Calculated properties

We ran RPBE on an O dangling bond (backed by one Si) near the interface of SiO2 on Si(001) (model 3) (5.3 Å into the amorphous SiO2 from interface 1, total charge 0, reaction: O-H + H′2 → O-H′ + HH′) (remark: one path at one site in one model; the products have a lower arrangement; the same calculation in HSE06 missed its lab check) and found that its final-state energy relative to the isolated neutral passivated site and gas-phase H₂ is 0.19 eV.

When an unsaturated bond on a Si atom bonded to three O atoms, close to the interface of SiO₂ on Si₀.₅Ge₀.₅(001) strained to match Si (3.6 Å into the amorphous SiO2 from interface 2, total charge 0, reaction: Si-H + H′2 → Si-H′ + HH′) is calculated with r²SCAN (remark: one path at one site in one model; an end point may not be fully relaxed; the path dips below its end; the same calculation in HSE06 missed its lab check), the final-state energy relative to the isolated neutral passivated site and gas-phase H₂ is 0.06 eV.